As measured, Li (Im-3m) has a shear modulus of 4.2 GPa (β (bcc, A2)), a Young's modulus of 11.7 GPa (bcc), a C11 of 13.5 GPa (bcc, 298 K) and a C12 of 11.3 GPa (single crystal, 298 K). We ran GGA-PBE on body-centered cubic lithium and found that its density of states within about 0.2 eV of the Fermi level is 0.480 states/eV per atom, its mean Fermi velocity is 8.373 10⁵ m/s, its shear modulus (Hill average) is 4.33 GPa, its Young's modulus (Hill average) is 11.79 GPa, its elastic constant C11 is 15.23 GPa and its elastic constant C12 is 13.66 GPa.
We ran r²SCAN on cubic In2AgZn [Fm-3m] (at the lattice parameters of Mg2AgZn) and found that its density of states within about 0.2 eV of the Fermi level is 0.411 states/eV per atom, its mean Fermi velocity is 13.62 10⁵ m/s, its elastic constant C11 is 100.7 GPa, its elastic constant C12 is 143.3 GPa and its elastic constant C44 is 3.03 GPa.
We ran GGA-PBEsol on orthorhombic Ti2NbGe6 [C222] (ε_biax = -3% in the (010) plane, all other strains zero) and found that its density of states within about 0.2 eV of the Fermi level is 0.323 states/eV per atom.
When tetragonal Li4NbO4 [I4/m] (uniaxially strained by +1% along [100]) is calculated with GGA-PBE, the density of states within about 0.2 eV of the Fermi level is 0.031 states/eV per atom, the energy relative to the unstrained cell is 0.245 meV/atom and the uniaxial stress, positive in tension is 0.792 GPa.
When WMoN2 [Pmm2] (+0.75% uniaxial strain along [010]) is calculated with r²SCAN+rVV10, the density of states within about 0.2 eV of the Fermi level is 0.505 states/eV per atom, the mean Fermi velocity is 5.525 10⁵ m/s, the energy relative to the unstrained cell is 1.113 meV/atom and the uniaxial stress, positive in tension is 4.628 GPa.
We ran GGA-PBEsol on orthorhombic TiPdSi2 [Pmc2_1] ((100) biaxial strain, ε = +0.5%) and found that its density of states within about 0.2 eV of the Fermi level is 0.430 states/eV per atom, its energy relative to the unstrained cell is 0.230 meV/atom and its mean in-plane stress, positive in tension is 0.785 GPa.
We ran optB86b-vdW on cubic YZrPt4 [F-43m] (P = 15 GPa) and found that its density of states within about 0.2 eV of the Fermi level is 0.587 states/eV per atom.
When tetragonal NiRu [P4/mmm] is calculated with GGA-PBE, the density of states within about 0.2 eV of the Fermi level is 1.431 states/eV per atom and the mean Fermi velocity is 3.551 10⁵ m/s.